| formula | symmetry | theory | optical absorption edge at 10 μm⁻¹ (direct transitions only) [eV] |
|---|---|---|---|
| YAg$_3$Te$_3$ | #148 | r2SCAN+rVV10 shifted to the HSE06 gap | 2.38 |